DFT results

Formula	Symmetry	System	Method	Remark	Theoretical bandgap [eV]
SnGe2Te6	C2/c, No. 15	-	r²SCAN	-	0.77
Ta5Rh	P4/mmm	-1% biaxial strain in the (001) plane	SCAN+rVV10	-	0.00
RbBrF6	R-3m, No. 166	biaxial ε∥ = +3%, (10-10) plane	TPSSh	-	4.99
BaPdPt2O6	Cmmm, No. 65	fixed SrPdPt2O6 cell	optB88-vdW	-	0.00
scheelite-type ZrGeO4	-	-	r²SCAN	-	4.59
Mg3AgGa2Al3	P-62m, No. 189	-	r²SCAN	-	0.00
Ta3PtN	Pm-3m	-	BEEF-vdW	-	0.00
RbNaZn2As2	P-3m1	-	evGW0@PBEsol	-	1.02
CuCN2	Cmcm, No. 63	-	HSE	doubtful: it relaxed to a cell whose proportions differ from the given one's by over 8%	0.00
BaAgCuSi	R3m, No. 160	-	HSE	-	0.00
SnTi2S6	C2/m, No. 12	-	HSE	-	1.16
Sc3GaAlN5	R3m	-1.5% uniaxial strain along [0001]	HSE	-	3.60
alpha-oxygen (O)	-	-	rVV10	-	1.17
TiCoZn	Cmcm	-	HSE	-	0.00
ordered Cd0.75Zn0.25Te0.5S0.5	Pmm2, No. 25	-	WC	-	0.36
LaRuRh2B	P4/mmm, No. 123	fixed ScRuRh2B cell	HSE	-	0.00
ordered CdS0.5Se0.5	P-4m2, No. 115	biaxial ε∥ = +3%, (110) plane	B3LYP	-	1.72
ScHf3C2S2	P3m1, No. 156	-	HSE12s	-	0.00
CsMgAgSe2	Cmme, No. 67	-	r²SCAN	-	2.62
ScIn3	I4/mmm, No. 139	-	HSE	-	0.00
BeHg3Te4	I-42m, No. 121	-	MS-PBEl	-	0.15
ordered Cd0.75Zn0.25Te	Amm2, No. 38	-	GGA-PBEsol	-	0.66
ordered Mg0.5Cd0.5S0.25Te0.75	Cm, No. 8	under 0.5 GPa	HSE	-	2.08
PbB2SnO6	R-3, No. 148	+2% uniaxial deformation along [0001]	optPBE-vdW	-	3.17
CaNi2SiAs	I4mm, No. 107	-	PBEsol+DMFT	-	0.00
Sr4TiSnO8	C2/m, No. 12	-	SG4	-	3.30
SrCaNCl	R-3m, No. 166	-	r²SCAN	-	2.43
VPd3	Pm-3m	+2.4% biaxial strain in the (111) plane, other dimensions held	HSE	not the ground state	0.00
ordered Ge0.25Si0.75	P2/m, No. 10	under biaxial strain of -1.5% in the (010) plane, other dimensions fixed	GGA-PBEsol	doubtful: the gap is so narrow that the bands may be crossed or inverted	0.10
Ta4CoSi	I422	+1.6% uniaxial strain along [110], other dimensions held	HSE	-	0.00
BaSrAlTaO6	F-43m	-	DD-r²SCANH	-	5.94
Ga4B3Sb7	R3m, No. 160	-	LDA	-	0.00